When F replacing N (F_N) (site 1 of 3) in Ti6CN5 (P-1) (1 in 10) is calculated with r2SCAN meta-GGA, the density of states within about 0.4 eV of the Fermi level is 0.406 states/eV per atom.

We ran r2SCAN meta-GGA on W3Au5 (Im-3m) and found that its density of states within about 0.4 eV of the Fermi level is 0.937 states/eV per atom.

We ran TPSS on CoNi3Si8 (Pmmm) and found that its density of states within about 0.4 eV of the Fermi level is 0.187 states/eV per atom.

We ran r2SCAN meta-GGA on Cu2Ga2Se3S (I4/mmm) and found that its density of states within about 0.4 eV of the Fermi level is 0.381 states/eV per atom.

We ran DFT-LDA on Ga replacing Si (Ga_Si) (next to 1 Si and 3 Sn) in ordered Sn0.5Ge0.25Si0.25 (P3m1) (25% Ga) and found that its density of states within about 0.4 eV of the Fermi level is 0.179 states/eV per atom.

When Zr replacing Hf (Zr_Hf) (site 1 of 2) in Hf3VN4 (R-3m) (16.7% Zr) is calculated with r2SCAN meta-GGA, the density of states within about 0.4 eV of the Fermi level is 0.447 states/eV per atom.

We ran r2SCAN meta-GGA on S replacing P (S_P) in BaIr2P2 (I4/mmm) (1 in 10) and found that its density of states within about 0.4 eV of the Fermi level is 0.430 states/eV per atom.

When TiNiSi4 (R-3m) is calculated with DFT (PBE), the density of states within about 0.4 eV of the Fermi level is 0.367 states/eV per atom.

When CePrH6 (P4/mmm) is calculated with r2SCAN meta-GGA (remark: doubtful), the density of states within about 0.4 eV of the Fermi level is 1.012 states/eV per atom and the spin polarisation near the Fermi level is 98.31 %.

We ran RPBE on Cr replacing Mo (Cr_Mo) (4-fold site) in Mo5B2Si (I4/mcm) (10% Cr) and found that its density of states within about 0.4 eV of the Fermi level is 0.661 states/eV per atom.

When a neutral Ge monovacancy (V_Ge) in ordered Sn0.5Ge0.5 (Pmma) (32-atom cell) is calculated with RPBE+D3, the density of states within about 0.4 eV of the Fermi level is 0.290 states/eV per atom.

We ran PBE+rVV10L on P replacing N (P_N) (next to 1 Hf and 5 Zr) in HfZr2N3 (I4/mmm) (1 in 15) and found that its density of states within about 0.4 eV of the Fermi level is 0.319 states/eV per atom.

When a neutral Pd monovacancy (V_Pd) (12-fold site) in Pd5CdSe (P4/mmm) (28-atom cell) is calculated with DFT (PBE), the density of states within about 0.4 eV of the Fermi level is 0.409 states/eV per atom.

We ran DFT (PBEsol) on Pb3Ge8C (Pm) and found that its density of states within about 0.4 eV of the Fermi level is 0.314 states/eV per atom.

When P substituting for C (next to 6 Ta) in Zr3Ta4C7 (C2/m) (7.14% P) is calculated with r2SCAN meta-GGA, the density of states within about 0.4 eV of the Fermi level is 0.279 states/eV per atom.

We ran DFT-LDA on B replacing C (B_C) (next to 3 Si and 1 Sn) in ordered Ge0.5SiSn0.5C (P3m1) (1 in 8) and found that its density of states within about 0.4 eV of the Fermi level is 0.089 states/eV per atom.

We ran DFT (PBE) on Ti8C5 (R-3m) and found that its density of states within about 0.4 eV of the Fermi level is 0.488 states/eV per atom.

We ran DFT (PBE) on B replacing C (B_C) in TiAlC2 (R-3m) (1 in 14) and found that its density of states within about 0.4 eV of the Fermi level is 0.390 states/eV per atom.

When Ba2NbSnO6 (P4/mmm) is calculated with DFT (PBE) (remark: doubtful), the density of states within about 0.4 eV of the Fermi level is 0.142 states/eV per atom.

We ran DFT (PBEsol) on a neutral Ti monovacancy (V_Ti) in TiN (I4/mmm) (under -4.5% of biaxial strain in the (001) plane, 32-atom cell) and found that its density of states within about 0.4 eV of the Fermi level is 0.362 states/eV per atom.

When a neutral N-on-C antisite in TaNbCN (P3m1) (36-atom cell) is calculated with r2SCAN meta-GGA, the density of states within about 0.4 eV of the Fermi level is 0.472 states/eV per atom.

We ran r2SCAN meta-GGA on a 2D slab of ordered Ta0.5Nb0.5MoSe4 (remark: doubtful) and found that its density of states within about 0.4 eV of the Fermi level is 0.471 states/eV per atom.

We ran DFT (PBEsol) on a neutral As-on-Sb antisite defect (As_Sb) in ordered CuMnAs0.5Sb0.5 (P4mm) (24-atom cell) and found that its density of states within about 0.4 eV of the Fermi level is 0.444 states/eV per atom, its spin polarisation near the Fermi level is 0.69 %, its net spin moment of the cell is 0.648 μB and its largest spin moment on one atom is 3.353 μB.

We ran DFT (PBEsol) on EuLuV2Se8 (I-4m2) (remark: doubtful) and found that its density of states within about 0.4 eV of the Fermi level is 0.476 states/eV per atom and its spin polarisation near the Fermi level is 74.06 %.